{"formula": "HfO2", "sg": "Pca21", "case": "Si on Hf's site next to Si on Hf's site, charge +1, spin 1/2, about C1 symmetry, nucleus: Hf with 7 O at 2.04 to 2.32 Å, 2.32 Å from the atom with the most spin", "xc": "r2SCAN on HSE06 geometries", "remark": "a lower, rearranged state exists; the electron may be partly the host's own; the isotropic part lacks core polarization", "Hf-177 isotropic HFCC [MHz]": -10.5, "dipolar ¹⁷⁷Hf hyperfine coupling constant T (A∥ = a_iso + 2T) [MHz]": -0.49}
{"formula": "Al2O3 on Si(001)", "case": "O atom (bonded to 1 Si at 1.61 Å and 1 Al at 1.76 Å with an angle of 131°; 3.0 Å from the defect's centre; 0.2 Å into the amorphous Al2O3 from the interface) at a Si dangling bond (backed by two Si and one O) with P in place of the Si (charge -1; spin moment 1 μB; 0.8 Å into the Si from the interface) in a stack", "xc": "r2SCAN ΔSCF on HSE06 geometries", "remark": "atoms' shifts narrowly missed their lab check; one small model of the interface; the mean of any spin-split line; includes a wider rearrangement of the stack", "E_B − ⟨E_B⟩ for O 1s (average taken inside the amorphous Al₂O₃ without the defect) [eV]": -1.64}
{"formula": "baddeleyite (ZrO₂)", "case": "Si–Nb defect pair (Si_{Zr}–Nb_{Zr}), charge -1, spin 1, about C1 symmetry, nucleus: O with 3 Zr at 2.14 to 2.22 Å and 1 Nb at 2.21 Å, 2.21 Å from the atom with the most spin", "xc": "hybrid DFT (HSE06)", "principal component of A(¹⁷O) with the smallest absolute value [MHz]": 1.95, "¹⁷O A-tensor eigenvalue of intermediate magnitude [MHz]": -3.83, "principal component of A(¹⁷O) with the largest absolute value [MHz]": 4.61, "core-polarization contribution to the ¹⁷O isotropic hyperfine coupling constant [MHz]": 0.82}
{"formula": "reaction Ru(chd)(CO)* → Ru(chd)* + CO* on Ru/Si-terminated CsCl-type RuSi(110) precovered with 14.4 Si per nm²", "case": "0.97 nm² cell, chd: 1,3-cyclohexadiene", "xc": "optB88-vdW//rev-vdW-DF2", "remark": "the same calculation in rev-vdW-DF2 missed its lab check on clean surfaces' barriers; the surface itself rearranges; the saddle has no imaginary mode on a rigid slab", "activation barrier relative to the adsorbed reactant [eV]": 1.38}
{"formula": "β-Si₃N₄(0001) with mixed NH₂ (6.0 per nm²) and NH (6.0 per nm²) termination", "case": "reaction N-WCl4* + NH3 + NH3 → N-WCl3(NH2)* + NH3·HCl (co-reactant's ligand exchange; following N-H* + WCl5 → N-WCl4* + HCl; the grafted W is bonded to one N of the surface; one surface proton has also moved), surface supercell of 1.50 nm²", "xc": "RPBE//r2SCAN+rVV10", "remark": "r2SCAN+rVV10 missed its lab check on barriers", "E_a from the adsorbed state [eV]": 1.04, "saddle-point energy relative to the separated reactants [eV]": 0.47, "backward barrier from an intermediate [eV]": 0.59}
{"formula": "the gas-phase addition CrO2Cl2 + BCl3 → CrO(BCl2O)Cl3", "xc": "ωB97M-V//ωB97X-D3(BJ)", "quantum tunnelling correction factor at 100 °C from the Eckart model for the highest transition state": 1, "quantum tunnelling correction factor at 200 °C from the Eckart model for the highest transition state": 1, "quantum tunnelling correction factor at 300 °C from the Eckart model for the highest transition state": 1, "quantum tunnelling correction factor at 400 °C from the Eckart model for the highest transition state": 1}
{"formula": "amorphous oxide of In and Ga in the atomic ratio 1:2", "case": "O atom (neighbours Ga at 1.88 Å (which has 5 O), Ga at 1.92 Å (5 O), In at 2.06 Å (5 O)), melt-quench model no. 8, without defects, 1 eV smearing, energy calibration from the experimental ZnO peak position", "xc": "r2SCAN with a full core hole", "remark": "not checked against measurements; a learned potential made the glass", "peak absorption cross section at the oxygen K edge (1st peak out of 3) [Mb]": 1.12, "cross section at the 2nd of 3 maxima in the O K-edge NEXAFS [Mb]": 0.86, "O K-edge NEXAFS cross section at the 3rd of 3 maxima [Mb]": 0.79}
{"formula": "InGaZnO4", "sg": "P2/m", "case": "N on O's site next to W on In's site, Ga and Zn ordered in rows, charge +1, spin 1/2, on the In site with 6 O at a mean 2.19 Å and the O site with 1 Ga and 3 In at a mean 2.15 Å, about Cs symmetry, nucleus: In with 6 O at 2.15 to 2.23 Å, 3.32 Å from the atom with the most spin, mean of 2 alike", "xc": "hybrid DFT (HSE06)", "remark": "sensitive to the k-mesh; the isotropic part lacks core polarization", "¹¹⁵In isotropic hyperfine constant [MHz]": 527, "anisotropic ¹¹⁵In hyperfine interaction constant b (A∥ = a + 2b) [MHz]": 6.40}